First-principles data

Task: estimate the at 0 K, r2SCAN result for NaZnScSe3 (No. 160).
Answer: largest component of the clamped Pockels tensor 0.98 pm/V, largest product of refractive index cubed and clamped Pockels coefficient 16.5 pm/V and max. n³r^S/ε (ε parallel to the field) 1.25 pm/V

Q: What does at 0 K, r2SCAN+rVV10 give for Zn4Sb2S7 (No. 8)?
A: The largest component of the clamped Pockels tensor is 37.60 pm/V, the constant-strain EO figure of merit n³r in the most favorable direction is 849.9 pm/V and the max. n³r^S/ε (ε parallel to the field) is 34.68 pm/V.

Task: estimate the at 0 K, r2SCAN result for BaPbAlTaO6 (No. 216).
Answer: largest component of the clamped Pockels tensor 49.69 pm/V, constant-strain EO figure of merit n³r in the most favorable direction 572.9 pm/V and max. n³r^S/ε (ε parallel to the field) 3.77 pm/V

Q: What does at 0 K, r2SCAN give for K4Ge3Te6 (No. 5)?
A: The largest component of the clamped Pockels tensor is 12.11 pm/V, the constant-strain EO figure of merit n³r in the most favorable direction is 248.2 pm/V and the max. n³r^S/ε (ε parallel to the field) is 12.08 pm/V.

Q: What does at 0 K, the Pockels tensor give for K2Pb2Si2O7 (No. 164)?
A: The largest component of the clamped Pockels tensor is 0.00 pm/V, the max. n³r^S/ε (ε parallel to the field) is 0.00 pm/V and the constant-strain EO figure of merit n³r in the most favorable direction is 0.0 pm/V.

Q: What does at 0 K, r2SCAN give for SrTe2O6 (No. 143)?
A: The largest component of the clamped Pockels tensor is 11.77 pm/V, the constant-strain EO figure of merit n³r in the most favorable direction is 95.2 pm/V and the max. n³r^S/ε (ε parallel to the field) is 4.36 pm/V.

Task: estimate the at 0 K, r2SCAN result for NaSCN (No. 160).
Answer: largest component of the clamped Pockels tensor 4.40 pm/V, largest product of refractive index cubed and clamped Pockels coefficient 22.5 pm/V and best-direction ratio of clamped n³r to the dielectric constant along the field 4.73 pm/V

Task: estimate the at 0 K, r2SCAN result for CsNbWO6 (No. 9).
Answer: largest component of the clamped Pockels tensor 25.39 pm/V, constant-strain EO figure of merit n³r in the most favorable direction 243.9 pm/V and max. n³r^S/ε (ε parallel to the field) 5.13 pm/V

Q: What does at 0 K, r2SCAN give for Ca3H(BH4)2As (No. 4)?
A: The largest component of the clamped Pockels tensor is 3.42 pm/V, the constant-strain EO figure of merit n³r in the most favorable direction is 29.9 pm/V and the max. n³r^S/ε (ε parallel to the field) is 3.60 pm/V.

Q: What does at 0 K, r2SCAN give for Cs2Nb3TcO12 (No. 4)?
A: The largest component of the clamped Pockels tensor is 36.90 pm/V, the max. n³r^S/ε (ε parallel to the field) is 8.25 pm/V and the constant-strain EO figure of merit n³r in the most favorable direction is 404.1 pm/V.

Task: estimate the at 0 K, r2SCAN result for LiOCN (No. 160).
Answer: largest component of the clamped Pockels tensor 7.02 pm/V, largest product of refractive index cubed and clamped Pockels coefficient 28.7 pm/V and best-direction ratio of clamped n³r to the dielectric constant along the field 3.90 pm/V

Task: estimate the at 0 K, r2SCAN result for K2BeSiSe4 (No. 121).
Answer: largest component of the clamped Pockels tensor 2.92 pm/V, largest product of refractive index cubed and clamped Pockels coefficient 27.4 pm/V and max. n³r^S/ε (ε parallel to the field) 3.61 pm/V

Task: estimate the at 0 K, PBEsol result for Li3MgCd2P3 (No. 44).
Answer: largest component of the clamped Pockels tensor 5.91 pm/V, largest product of refractive index cubed and clamped Pockels coefficient 166.1 pm/V and max. n³r^S/ε (ε parallel to the field) 10.97 pm/V

Task: estimate the at 0 K, the Pockels tensor result for double perovskite Ca2AlNbO6.
Answer: largest component of the clamped Pockels tensor 0.00 pm/V, max. n³r^S/ε (ε parallel to the field) 0.00 pm/V and constant-strain EO figure of merit n³r in the most favorable direction 0.0 pm/V

Q: What does at 0 K, r2SCAN give for Na2Nb2O5F2 (No. 109)?
A: The largest component of the clamped Pockels tensor is 45.64 pm/V, the constant-strain EO figure of merit n³r in the most favorable direction is 367.3 pm/V and the max. n³r^S/ε (ε parallel to the field) is 12.66 pm/V.

Task: estimate the at 0 K, r2SCAN result for W(PO4)N (No. 9).
Answer: largest component of the clamped Pockels tensor 13.49 pm/V, constant-strain EO figure of merit n³r in the most favorable direction 130.4 pm/V and max. n³r^S/ε (ε parallel to the field) 13.73 pm/V

Q: What does at 0 K, r2SCAN+rVV10 give for hexagonal ZnTe (No. 186)?
A: The largest component of the clamped Pockels tensor is 4.16 pm/V, the largest product of refractive index cubed and clamped Pockels coefficient is 89.8 pm/V and the best-direction ratio of clamped n³r to the dielectric constant along the field is 8.73 pm/V.

Task: estimate the at 0 K, r2SCAN result for Li2SrSiO4 (No. 152).
Answer: largest component of the clamped Pockels tensor 0.06 pm/V, largest product of refractive index cubed and clamped Pockels coefficient 0.30 pm/V and max. n³r^S/ε (ε parallel to the field) 0.03 pm/V

Task: estimate the at 0 K, r2SCAN result for AgGaSiSe4 (No. 82).
Answer: largest component of the clamped Pockels tensor 4.56 pm/V, largest product of refractive index cubed and clamped Pockels coefficient 81.0 pm/V and best-direction ratio of clamped n³r to the dielectric constant along the field 8.64 pm/V

Q: What does at 0 K, r2SCAN give for LaAlSnS4 (No. 4)?
A: The largest component of the clamped Pockels tensor is 7.32 pm/V, the constant-strain EO figure of merit n³r in the most favorable direction is 104.7 pm/V and the max. n³r^S/ε (ε parallel to the field) is 6.69 pm/V.

Task: estimate the at 0 K, r2SCAN result for Sr2CdZnO4 (No. 8).
Answer: largest component of the clamped Pockels tensor 1.89 pm/V, constant-strain EO figure of merit n³r in the most favorable direction 16.7 pm/V and max. n³r^S/ε (ε parallel to the field) 1.09 pm/V

Q: What does at 0 K, r2SCAN give for KInSiTe4 (I-4)?
A: The largest component of the clamped Pockels tensor is 5.24 pm/V, the largest product of refractive index cubed and clamped Pockels coefficient is 86.0 pm/V and the max. n³r^S/ε (ε parallel to the field) is 9.21 pm/V.

Q: What does at 0 K, the Pockels tensor give for CaAlTaO5 (C2/c)?
A: The largest component of the clamped Pockels tensor is 0.00 pm/V, the max. n³r^S/ε (ε parallel to the field) is 0.00 pm/V and the constant-strain EO figure of merit n³r in the most favorable direction is 0.0 pm/V.

Q: What does at 0 K, PBE give for Ba2ZnGaH9 (No. 146)?
A: The largest component of the clamped Pockels tensor is 2.81 pm/V, the largest product of refractive index cubed and clamped Pockels coefficient is 28.4 pm/V and the max. n³r^S/ε (ε parallel to the field) is 1.82 pm/V.